{"compound": "a-InGaZnO4 at a low density of 4.75 g/cm³", "system": "O atom (neighbours Zn at 2.06 Å (which has 4 O), In at 2.07 Å (4 O), In at 2.09 Å (5 O)), pristine structure from quench run 4, 1 eV line broadening, absolute energy scale set by the measured peak of ZnO", "method": "r²SCAN with half a core hole", "remark": "such values missed their lab check; a learned potential made the glass", "onset energy of the oxygen K-edge NEXAFS spectrum at the 0.25 Mb level [eV]": 530.45, "normalized first moment of the O K-edge XAS spectrum over 528–548 eV [eV]": 538.46, "1st peak energy in O K-XANES (of 4 peaks) [eV]": 533.2, "position of the 2nd of 4 oxygen K-edge absorption peaks [eV]": 538.9, "O K-edge absorption peak energy (3rd of 4 peaks) [eV]": 541.5, "E_peak (O K-edge XAS, peak 4 of 4) [eV]": 544.6}